{"compound": "NbV2Mo", "space_group": "P4/mmm, no. 123", "system": "(110) slab, 6.5 Å thick", "method": "r²SCAN+SOC", "WF [eV]": 4.69}